[DFT (PBEsol)] otherwise H-passivated (110) surface of Si, band of the scissor of SiH2 bonded to two Si (one mode per cell) at the reacting site before the step Si2H5* → SiH* + SiH4(g) (at two bonded surface atoms (Si-Si2H5 and Si-H)), 1.3 nm² supercell (remark: not checked against measurements; rough, from few k-points): sum of the two in-plane components of the infrared intensity per cell = 81 km/mol
[DFT (PBEsol)] (101) surface of α-cristobalite SiO2 with 4.9 Q³ silanols/nm², band of the Si-O stretch of OH bonded to Si (mixed with the motion of the slab's own bonds; the higher in wavenumber of 2 such; one mode per cell) at the reacting site before the step O-Hf(C5H5)(NMe2)2* → O-HfH(C5H5)(NMe2)* + MeN=CH2 (earlier: HfCp(NMe2)3 binds at O-H and loses NMe2 as HNMe2), 1.6 nm² supercell (remark: not checked against measurements; rough, from few k-points): sum of the two in-plane components of the infrared intensity per cell = 150 km/mol